Computed values

Li2PdO3 (space group C2/m) / r2SCAN / depth of the self-trapped hole's level 0.71 eV / hole self-trapping energy 0.13 eV / depth of the level of a hole self-trapped on O 0.71 eV
K2ZnTiO4 (space group Pca21) / r2SCAN / depth of the self-trapped hole's level 1.25 eV / hole self-trapping energy 0.52 eV
C4S2F12 (space group P21/c) / r2SCAN+rVV10 / depth of the self-trapped hole's level 3.45 eV / hole self-trapping energy 1.09 eV
C12F12 (space group P63/m) / r2SCAN+rVV10 / depth of the self-trapped hole's level 3.32 eV / hole self-trapping energy 1.206 eV
K4Hf5O12 (space group P-3m1) / r2SCAN / depth of the self-trapped hole's level 1.60 eV / hole self-trapping energy 0.51 eV / depth of the level of a hole self-trapped on O 1.60 eV
perovskite calcium titanium trioxide (space group Pnma) / r2SCAN / depth of the self-trapped hole's level 1.44 eV / hole self-trapping energy 0.489 eV
Hf3GeO8 (space group I-42m) / r2SCAN / depth of the self-trapped hole's level 1.52 eV / hole self-trapping energy 0.49 eV / depth of the level of a hole self-trapped on O 1.52 eV
Ti3SnO7 (space group P21/m) / r2SCAN / depth of the self-trapped hole's level 1.56 eV / hole self-trapping energy 0.699 eV